DFT results

crystal; symmetry; system; functional; remark; result
cubic GaAs; -; Ga on the As site neighboring an As vacancy (Ga_As–V_As), charge 0, spin 1/2, about C1 symmetry, nucleus: Ga with 3 As at 2.50 to 2.63 Å and 1 Ga at 2.80 Å, 5.2 Å from the atom with the most spin; r²SCAN on HSE06 geometries; -; atomic spin population (Voronoi partitioning) -0.005 electrons
freestanding (111)-oriented film of cubic HfO2 (P-43m, 5 cation layers thick); -; with 4 H2O taken up on each face per 44 Å² cell; LDA on r²SCAN+rVV10 geometries; "the same calculation in r2SCAN+rVV10 missed its lab check; the film left that phase as it relaxed, and what it became depends on the search; the bare film was held to its symmetry"; total-energy change on adsorption per H2O added to the pristine slab (negative if stabilizing) -1.593 eV
zinc-blende GaSb; F-43m; Y on Ga's site, neutral, Y relaxed off the site, like an interstitial beside a vacancy; DFT (r2SCAN); -; Y displacement from the ideal lattice site 2.26 Å
reaction Rh(acac)(CO)2* + O* → Rh(CH3C(O)CHC(CH2)O)(CO)2* + OH* on Rh(211) precovered with 7.9 O per nm²; -; 1.78 nm² cell, acac: acetylacetonate; rev-vdW-DF2; "this method missed its lab check on clean surfaces' barriers; the surface itself rearranges; the layer rearranges into a higher form than its reference, and a lower one may exist; the barrier may be too high, as the path starts above the reactants' lowest state"; barrier height from the separately adsorbed reactants 1.41 eV
amorphous In2O3 (a-In2O3); -; O atom (bonded to 4 In at 2.12 to 2.40 Å), defect-free, quenched sample 7; LAK on r²SCAN geometries; "such values missed their lab check; a learned potential made the glass"; ¹⁷O QCC (C_Q) 3.23 MHz
non-crystalline Hf2Si2O5N2; -; reaction Si-N + HCl → Si-Cl + H-N of one molecule with one Si-N bond, at one 1.72 Å bond picked as typical, with the attacked Si bonded to 2 O and 2 N, and the leaving N to 3 Si at angles of 109° and 128° to the bond; r²SCAN+rVV10; "not checked against measurements; a learned potential made the glass; other bonds change too; the search is unsure in glasses with a metal"; energy of the pre-reaction complex relative to the gas-phase molecule and the bare glass 1.86 eV
4H-SiC; -; vanadium-for-Si substitution neighboring an interstitial H atom, 4H polytype, charge -2, spin 1, on the quasi-cubic site of Si, about Cs symmetry, nucleus: V with 1 H at 1.70 Å and 4 C at 2.05 to 2.10 Å, part of the defect and with the most spin; hybrid DFT (HSE06); "transition-metal guests' couplings missed their lab check; the orbital term is left out, and may be large"; "isotropic ⁵¹V hyperfine coupling constant -75.0 MHz; A_dip(⁵¹V) (A_∥ = A_iso + 2A_dip) 9.51 MHz"
AlF2(H2O)-OAl(OH)2(H2O) (Al2O3 cluster model) + HF + H3O⁺ at TS1 of aqueous Al-O bond cleavage; -; "3 further explicit waters, etchant at 1 mol/L, its parts already together, a path on which the metal first binds the new group; at this point: Al-F forms"; B3LYP-D4/C-PCM; -; unsigned wavenumber of the imaginary mode 105 cm-1
magnesium oxide (MgO); #225; N-for-O substitution neighboring a N-for-O substitution (N_O–N_O), charge +1, spin 1/2, about D2h symmetry, nucleus: O with 6 Mg at 2.05 to 2.19 Å, 2.78 Å from the atom with the most spin, mean of 4 alike; r²SCAN on HSE06 geometries; "this charge is never the stable one; the sign means little, as η is near 1"; nuclear quadrupole coupling constant of ¹⁷O 1.22 MHz
single Nb atom adsorbed on TiN(111) with a monolayer of NH in the positions the next N layer would occupy; -; unreacted with the surface; RPBE; "the same calculation in r2SCAN+rVV10 missed its lab check; rests on an intact structure that is metastable against reacting with the surface; an idealized termination"; E_b = E_slab + E_atom − E_slab+atom 4.22 eV
Si-I; -; substitutional Au neighboring substitutional Sb (Au_Si–Sb_Si), charge -1, spin 1/2, about Cs symmetry, nucleus: Sb with 3 Si at 2.53 Å and 1 Au at 2.64 Å, part of the defect, 2.64 Å from the atom with the most spin; PBEsol on HSE06 geometries; -; "e²qQ/h for ¹²¹Sb 234 MHz; atomic spin population (Voronoi partitioning) 0.009 electrons"
hafnium zirconium oxide (HfZrO4); #7; C-for-O substitution neighboring a Sc-for-Hf substitution (C_O–Sc_Hf), polar orthorhombic phase, Hf and Zr in alternate (001) planes, charge -1, on the O site with 2 Hf at 2.04 to 2.13 Å and 1 Zr at 2.17 Å, atom: Sc with 6 O at 2.07 to 2.27 Å and 1 C at 2.20 Å, part of the defect; r²SCAN ΔSCF; such values missed their lab check, which had only other elements; "Sc 2p core-level shift with respect to Sc_Hf in the -1 charge state -1.06 eV; initial-state Sc 2p binding-energy shift with respect to the Sc_Hf defect with charge -1 -0.71 eV; final-state contribution to the Sc 2p core-level shift relative to Sc on the Hf site in charge state -1 -0.35 eV"
GaN(0001) with three Cl for every four top Ga atoms; -; one impact of a neutral 35 eV Ar atom, incident along the normal, aimed at a point 0.1 Å from the middle of the widest gap between the top atoms, on a line that passes 0.89 Å from Ga 0.1 Å below the top and 0.96 Å from N 0.7 Å below the top, slab at 0 K; r²SCAN molecular dynamics; one trajectory, not a mean; "Ar projectile depth at deepest penetration (from the topmost host atom, positive downward) -0.50 Å; shortest distance reached between the projectile and any chlorine atom 2.26 Å; shortest distance reached between the projectile and any gallium atom 1.54 Å; shortest distance reached between the projectile and any nitrogen atom 1.84 Å; maximum N recoil energy in the slab 3.08 eV; maximum Ga recoil energy in the slab 9.05 eV"
surface reaction SiHCl3(ads) → SiCl3(ads) + H(ads) on Ni/Si-terminated NiSi(111) initially covered with 6.9 Cl adatoms per nm²; -; 1.16 nm² cell; harmonic transition-state theory on RPBE//rev-vdW-DF2; "the barrier may be too high, as the path starts above the reactants' lowest state; the layer rearranges into a higher form than its reference, and a lower one may exist; may be too fast, as any rise to the separated fragments isn't counted"; base-10 logarithm of the reaction probability per incident gas molecule at 300 °C, if not blocked by the layer -23.3
(101) surface of α-cristobalite SiO2 with a single-silanol density of 4.9 nm⁻²; -; "C atom (bonded to 3 H and Al; one of 4 alike) of intact adsorbed [AlMe2Cl]2, coverage 0.61 per nm²"; r²SCAN ΔSCF on r²SCAN+rVV10 geometries; "not checked against measurements; partly dissociated, with a bond stretched by over 18%"; "core-level C 1s binding-energy shift (relative to C bonded to 3 H and Al in gaseous [AlMe2Cl]2) -0.70 eV; initial-state part of the C 1s shift (relative to C bonded to 3 H and Al in gaseous [AlMe2Cl]2) -0.23 eV; final-state (screening) part of the C 1s shift (relative to C bonded to 3 H and Al in gaseous [AlMe2Cl]2) -0.47 eV"
reaction Al(CH3)3* → Al(CH3)2* + CH3* on Al-terminated γ-TiAl(110) precovered with 8.8 CH3 per nm²; -; 1.37 nm² cell; rev-vdW-DF2; "this method missed its lab check on clean surfaces' barriers; the layer has a lower arrangement that the search missed; the saddle has no imaginary mode on a rigid slab; the surface itself rearranges; the layer rearranges into a higher form than its reference, and a lower one may exist; the search may have missed a lower arrangement of the layer; may include a further rebuilding of the surface; the layer is metastable; it binds differently on the clean surface"; E_TS(covered) − E_TS(clean), both relative to the gas phase 2.40 eV
As substituting for Si at the coincidence interface of tetragonal MoSi2(110) with two sheets of graphene; -; substituting on the most compressed Si site, one solute atom per 0.71 nm², matched at 4:13 surface cells, rotated by 13.9°, graphene strained by 2.1% and 1.8%; r²SCAN+rVV10; "not checked against measurements; an idealized interface, with no sites tried inside the graphene"; energy change on moving the solute from a substitutional site in bulk MoSi2 to the segregation site -0.11 eV
outward migration of atomic hydrogen at the aluminum-terminated (110) surface of Al3Ti; -; the most weakly bound atom of an adsorbed layer of 10.0 H atoms/nm² (7 per cell), with the others left on the surface, from its most stable site up to 2.15 Å deep to that on the surface, no tunneling; rev-vdW-DF2 + harmonic transition-state theory; not checked against measurements; "log₁₀(k/s⁻¹) at 200 °C 11.8; log₁₀(k/s⁻¹) at 300 °C 12.0; log₁₀(k/s⁻¹) at 400 °C 12.2"
indium zinc oxide (amorphous, 1 In per 2 Zn); -; "O atom (bonded to 2 In and 2 Zn; 4.00 Å from the defect) at interstitial H (charge -1; as H on metal; nearest metals Zn at 1.6 Å, In at 1.9 Å, Zn at 2.1 Å, Zn at 2.6 Å and Zn at 3.2 Å)"; LAK on r²SCAN geometries; "such values missed their lab check; a learned potential made the glass; usually not the lowest form at this charge"; ¹⁷O QCC (C_Q) 1.96 MHz
beta-Ga2O3; #12; N-for-O substitution neighboring a Ga vacancy (N_O–V_Ga), on the Ga site with 4 O neighbours at a mean 1.84 Å and the O site with 3 Ga neighbours at a mean 1.87 Å, net spin 0 μB at charge +2 and 1 μB at charge +1; DD-r²SCAN + one-dimensional multiphonon theory with HSE06 coupling; "one charge is never the lowest (negative U); the same atoms are lower as another defect; it has rearranged away from the named sites; from an extrapolated curve; such values missed their lab check badly, and real capture can be far faster"; direct multiphonon-emission cross section for conduction-band electron capture at 300 K, q = +2 3.8e-15 cm²
amorphous phase of In-Ga-Zn-O with 2:1:3 cation stoichiometry; -; "O atom (bonded to 2 In and 2 Zn; 3.80 Å from the defect) at an O vacancy (charge +2; the missing O was bonded to 2 In and 2 Zn; nearest metals Zn at 2.1 Å, In at 2.3 Å, In at 2.3 Å, Zn at 2.4 Å and Zn at 3.5 Å)"; HSE06 on r²SCAN geometries; "such values missed their lab check; a learned potential made the glass"; ¹⁷O QCC (C_Q) -4.08 MHz
fluorinated α-Al2O3(0001), with 10.2 F per nm²; -; reaction Al* + 3 F* + NMe3(g) → Al vacancy + AlF3(NMe3)(g) at a top Al atom (originally bonded to 3 F and 3 O), in a rebuilt form of the surface, 1.37 nm² cell; rev-vdW-DF2//r²SCAN+rVV10; "not checked against measurements; the surface has many rebuilt forms, and lower ones may exist"; ΔE_rxn per atom removed (overall reaction) 2.18 eV
OsAl; Pm-3m; free-standing 1.47 nm diameter [100] nanowire, 38 atoms per repeat, as Al19Os19, 300 K, current along the wire; DFT (r2SCAN); "not checked against measurements; magnetic here, unlike the bulk, perhaps spuriously; functionals differ widely on its moments"; "ballistic conductance G_b 17.9 G₀; ballistic electrical conductance divided by cross-section area 0.813 ×10¹⁵ S/m²; ballistic conductance per unit area relative to bulk 0.646; conductivity normalised by its bulk value at the same constant τ 0.443; majority-spin ballistic conductance fraction G_maj/(G_maj + G_min) 48 %"
Ge(111) surface with each top-layer Ge bonded to one H, after 7.2 O/nm² are adsorbed; -; removal of one surface atom as Ge(g), 1.25 nm² cell; RPBE//r²SCAN+rVV10; "not checked against measurements; an upper bound"; removal energy at the easiest site found, with any ligands taken from the surface 4.64 eV
hexagonal 2H-MoSe2 (P63/mmc) with Mo sites 4.17% occupied by Mn (6.7×10²⁰ dopants/cm³); -; bulk layered crystal, periodic array of neutral dopants, at the undoped r2SCAN+rVV10 lattice, a competing form, site symmetry -6m2; r²SCAN+rVV10; not checked against measurements; "relative energy with respect to the preferred configuration with site symmetry mm2 0.07 eV; average Mn nearest-neighbor distance 2.452 Å; displacement of the Mn atom from its ideal lattice site 0.00 Å; net magnetic moment per dopant 1 μB"
the reaction Al(CH3)I2* → Al(CH3)I* + I* on Mo(110); -; -; harmonic transition-state theory on optB88-vdW//rev-vdW-DF2; "the same calculation in rev-vdW-DF2 missed its lab check on barriers; a bond is so stretched that an adsorbate may be little more than its pieces; a pose with a barely broken bond is lower"; "log10(k_f/s⁻¹) at 200 °C 11.1; log10(k_f/s⁻¹) at 300 °C 11.3; log10(k_f/s⁻¹) at 400 °C 11.5"
niobium boride (NbB2); #191; vacancy-assisted Mo migration, on Nb's site, paired with a vacancy of Nb; optB86b-vdW on r²SCAN geometries; the same calculation in r2SCAN missed its lab check; diffusion activation energy at constant vacancy concentration 5.50 eV
isolated Pd adatom at the A step of stepped Zn(0001) (square microfacet); -; -; RPBE; "the same calculation in r2SCAN+rVV10 missed its lab check on metal adatoms; the adatom is metastable, as it's lower once it enters or rearranges the surface"; E_ads at the step foot (vs. free atom, negative = bound) -3.465 eV
Ru-Ti compound RuTi; #221; vacancy-assisted Na migration, on Ru's site, paired with a vacancy of Ru; DFT (r2SCAN); -; "q_Bader(Na) at the transition state 0.68 e; transition-state sodium magnetic moment 0 μB; relaxation volume ΔV_rel at the transition state 7.2 Å^3; minimum Na-Ti distance at the transition state 2.71 Å; minimum Na-Ru distance at the transition state 3.02 Å"
atomic F adsorbed as a layer on the Si-terminated (021) face of ZrSi2; -; axes c < a < b, 9.8 F atoms/nm²; BEEF-vdW on rescaled rev-vdW-DF2 geometries; the same calculation in rev-vdW-DF2 missed its lab check on pure metals; average binding energy per F with μ_F = E(HF, g) − ½ E(H2, g), negative if exothermic -1.25 eV
Y2O3(111) (bixbyite, Ia-3, clean surface); -; "etch step *OH + *OH → *O + H2O(g) (H2O forming from OH and a neighbouring OH; once the site has reacted with 2 HCl), 1.94 nm² cell"; RPBE//r²SCAN+rVV10; "not checked against measurements; the initial surface may have a lower form; the saddle may be that of another motion"; "ΔE‡ 1.94 eV; energy barrier for the back reaction from the adsorbed product complex 0.05 eV"
AlCl3 adsorbate on Al-terminated Al3Ta(110) bearing 5.7 I atoms nm⁻²; -; 1.4 nm² cell; r²SCAN+rVV10//rev-vdW-DF2; "the same calculation in rev-vdW-DF2 missed its lab check on clean surfaces; it binds differently on the clean surface"; change in E_ads with respect to the pristine surface (positive = less strongly bound) 1.25 eV